Computed values

Within r²SCAN+rVV10, intermetallic BaSn₆Bi₂ (C2/m) is found to have an unscreened Drude plasma frequency ħω_p of 3.39 eV, a smallest principal value of unscreened ħω_p of 2.32 eV, a lowest plasmon energy ħω_pl of 12.44 eV, a plasmonic figure of merit −ε′/ε″ at 633 nm of 0.21, a solar-weighted absorptance of an optically thick sample of 35 % and a visible light transmittance of a 10 nm film of 14 %.